Nb9Pd25Ge2 (Cm, monoclinic), near configuration; r²SCAN; density of states within about 0.4 eV of the Fermi energy 0.559 states/eV per atom; pair interaction energy E_int (negative values indicate attraction) 1.058 eV
rock-salt TaC (Fm-3m), Cd substituting for Ta, 1 in 27; r²SCAN+SOC; density of states within about 0.4 eV of the Fermi energy 0.271 states/eV per atom
Sr2AuSb (P4/mmm, tetragonal), neutral Au antisite on the Sr site (Au_Sr), 32 atoms per supercell; r²SCAN+SOC; density of states within about 0.4 eV of the Fermi energy 0.294 states/eV per atom
HfNb4N5 (I4/m, tetragonal), O replacing N (O_N) (next to 2 Hf and 4 Nb), 1-in-20 replacement; HSE06; density of states within about 0.4 eV of the Fermi energy 0.260 states/eV per atom
Ta2Al (I41/amd), W substituting for Ta (next to 6 Al and 6 Ta), 1 in 16; PBEsol; density of states within about 0.4 eV of the Fermi energy 0.593 states/eV per atom
SnGe4Si9 (R3m, rhombohedral), neutral Si vacancy (V_Si) (site 5 of 9), 42 atoms per supercell; LDA; density of states within about 0.4 eV of the Fermi energy 0.151 states/eV per atom
ZrIr2Pd (P4/mmm, tetragonal), neutral Ir antisite on the Zr site (Ir_Zr), 32 atoms per supercell; HSE06; density of states within about 0.4 eV of the Fermi energy 0.698 states/eV per atom
SnSi3C2Ge2 (Fmm2, orthorhombic), neutral Si vacancy (V_Si) (site 1 of 2), 32 atoms per supercell; PBEsol; density of states within about 0.4 eV of the Fermi energy 0.272 states/eV per atom